Simulation summary

gaseous GeF2, name: difluorogermylene by binary-encounter-Bethe (BEB) theory on G0W0 levels//ωB97X-D3(BJ) (remark: not checked against measurements) => total electron ionization cross section at 12 eV 0.00832 Å², total electron ionization cross section at 15 eV 0.256 Å², total electron ionization cross section at 20 eV 1.25 Å², total electron ionization cross section at 30 eV 2.94 Å², total electron ionization cross section at 50 eV 4.56 Å², total electron ionization cross section at 70 eV 5.16 Å²